DFT results

formula; space group; theory; B0 [GPa]
AsPSiZn; I212121; PET-OMAD-S (machine-learned potential); 79
Mn3Si; R-3m; DFT (PBEsol); 237
GaPdSc3Sn; I4/mmm; r2SCAN meta-GGA; 85
GeLa3Pt3; P-1; MACE-MPA-0 (machine-learned potential); 78
Al3Fe2Ni3; Amm2; DFT (PBEsol); 177
Ag2BaY; P4/mmm; DFT (PBEsol); 45
NbNi8Rh4W3; I4/mmm; DFT (PBEsol); 272
BiP3Pd8; Cm; PET-MAD-S 1.6 (machine-learned potential); 109
CHfN2Nb3; Imm2; MACE-MPA-0 (machine-learned potential); 257
HfN2U; P4/mmm; DFT (PBEsol); 267
TiNi3; I4/mmm; MEAM (force field); 155
Ge2HfO8Zr; P-1; SevenNet-l3i5 (machine-learned potential); 201
CoCu10Ru; Cm; PET-OMat-S (machine-learned potential); 153
AgAlS4Zn2; I-42m; PET-OMat-S (machine-learned potential); 67
Lu3In3Te2Se4; P1; PET-OMAD-S (machine-learned potential); 28
Ga6N5P; R3; PET-OMat-S+D3(BJ) (machine-learned potential); 146